Computed values

The (100) facet of tetragonal LaCuOSe (lanthanum copper oxyselenide) (P4/nmm, no. 129) (6.0 Å thick) was studied in PBE (remark: doubtful: it includes the strain energy of another functional's geometry), where its surface energy equals 0.73 J/m².

cubic Cs₂NaScF₆(110) (Fm3̄m, no. 225) (12.1 Å thick) was studied in LDA, where its ionization potential equals 8.05 eV.

Within GLLB-SC, monoclinic Mo₂SSe₃ (P2₁/m, no. 11) is found to have a calculated band gap of 1.11 eV.

Within LDA, titania-B (remark: doubtful: it includes the strain energy of another functional's geometry) is found to have an energy of formation of -3.37 eV per atom. Measurements on TiO2 (phase not stated) find a formation enthalpy of -912 kJ/mol, or -3.15 eV/atom (298 K).

Within LDA, the (110) surface of L10 NiCu (P4/mmm) (6.9 Å film) is found to have a mean distance to the nearest neighbour of 2.395 Å, a distance between the film's outermost nuclei of 5.163 Å and a shortest distance between two atoms of 2.372 Å.

Within PBEsol, monoclinic Sn₃CSi₈ (Cm, no. 8) is found to have a density of 3.904 g/cm³, a mean distance to the nearest neighbour of 2.223 Å, a lattice constant a of 6.746 Å, a lattice constant b of 11.71 Å, a lattice constant c of 6.751 Å and a β of the conventional cell of 109.0 °.

Within r2SCAN, a neutral nitrogen vacancy (next to 2 Al and 2 B) in orthorhombic AlBN₂ (Pmc2₁, no. 26) (64 atoms per supercell, pure elements as reference) is found to have a defect formation energy of 4.86 eV.

Within HSE06@PBE, tetragonal RbLiS(100) (P4/nmm, no. 129) (10.9 Å thick) is found to have an electron affinity of 1.43 eV.

A (100)-oriented film of Ta₄NbC₅ (≈9-Å-thick layer, film plane {211} in the underlying cubic frame, outermost Ta exchanged for W) was studied in r2SCAN, where its work function equals 4.76 eV.

The (112̄0) facet of hexagonal TiS (titanium(II) sulfide) (P6̄m2, no. 187) (8.1 Å thick) was studied in PBEsol, where its calculated band gap equals 0.00 eV.

trigonal SrMg₂Bi₂ (P3̄m1, no. 164) was studied in PBE, where its volume equals 32.7 Å³ per atom.

A substitutional carbon impurity at the nitrogen site (site 1 of 3) in orthorhombic HfZrTiN₃ (Imm2, no. 44) (dopant: C, 6.67%) was studied in PBEsol, where its lattice constant a equals 3.141 Å, its lattice constant b equals 4.449 Å, its lattice constant c equals 9.416 Å, its mean distance from the doped site to its 6 nearest neighbours equals 2.204 Å and its change in volume per atom equals 0.540 %.